r2SCAN meta-GGA run on hexagonal Th7Co4Ge3Si6 (space group P-6, No. 174) finished: net spin moment = 0.0 μB/atom
GGA-PBEsol run on hexagonal PtReN2 (space group P63/mmc, No. 194) finished: E_f = -0.3 eV per atom
r2SCAN meta-GGA run on monoclinic Th3PaC4 (space group Cm, No. 8) finished: cell volume per atom = 20 Å³/atom
r2SCAN+rVV10 run on rhombohedral Y5Hf3N8 (space group R-3m, No. 166) finished: degree of elongation of the equilibrium particle shape = 1.01, flatness of the minimum-surface-energy crystal shape = 1, fraction of the Wulff shape covered by the predominant {hkl} family = 100 %, area-averaged γ of the equilibrium crystal shape (ECS) = 1.59 J m-2, formation energy of a 5 nm nanoparticle = -1.861 eV per atom, Wulff shape sphericity Ψ = 0.81
HSE06 hybrid DFT run on hexagonal LiIn2N2 (space group P63/mmc, No. 194) finished: theoretical direct band gap = 1.13 eV
r2SCAN+D4 run on triclinic Ti2Nb4N3Cl5F (space group P-1, No. 2), (001) facet finished: WF = 4.1 eV
r2SCAN+rVV10 run on Zr2Se (space group P4/nmm) finished: K_0 = 98 GPa
r2SCAN meta-GGA run on monoclinic V3O (space group C2/m, No. 12), (40-1) facet finished: WF = 3.7 eV
r2SCAN meta-GGA run on ZnMoO4 (space group I-4) finished: theoretical direct band gap = 4.86 eV [experiment: ZnMoO4 (wolframite, P2/c): band gap = 3.22 eV]
r2SCAN meta-GGA run on Ga4Al12As15Te (space group I-43m) finished: mass density = 4.14 g cm⁻³, energy above the lowest-energy combination of other phases = 46 meV atom⁻¹, cohesive energy E_c = 3.65 eV per atom, DOS at the Fermi level = 0.18 per eV per atom
two-component LDA run on YCoO3 (space group Pnma) finished: positron lifetime in the defect-free lattice = 119 ps
a fit to the RPA's screening (on r2SCAN's bands) run on CdIn4As4Te (space group I-4) finished: range-separation parameter μ = 1.14 Å⁻¹